When MoLa6O12 [R-3] is calculated with DFT-LDA, the theoretical band gap is 2.49 eV.
When Al3RuNb2 [R-3m] is calculated with DFT (PBEsol), the bulk modulus is 177 GPa.
When W3Zr2N5 [P-6m2] is calculated with SCAN, the formation energy is -0.82 eV/atom.
When GaIn2BP4 [Pmm2] is calculated with DFT (PBEsol), the highest zone-centre vibration of the computed cell is 619.9 cm⁻¹.
We ran SCAN on greenockite (cadmium sulfide) (-2% uniaxial strain along [0001]) and found that its theoretical band gap is 1.58 eV. When unstrained CdS (wurtzite, P63mc) is measured, the band gap is 2.42 eV (at Γ).
When SnPb3Se3Te [R3m] (-2% biaxial strain in the (0001) plane) is calculated with GFN1-xTB (tight binding), the energy relative to the unstrained cell is 5.269 meV/atom and the mean in-plane stress, positive in tension is -1.577 GPa.
When ordered AuTe0.5S1.5 [Cc] is calculated with DFT (PBEsol) (remark: doubtful), the mean electronic relative permittivity is 14.47 and the long-wavelength refractive index (mean over directions) is 3.804.
When Ag2SiS2Te [Imm2] is calculated with PET-OMat-S (machine-learned potential), the bulk modulus is 48 GPa.